[DFT (r2SCAN)] 4H-SiC, Ti–P defect pair (Ti_Si–P_C), 4H, q = +1, point group C3v: average P–Si bond length over 3 bonds to the defect P = 2.158 Å, net spin magnetic moment = 0 μB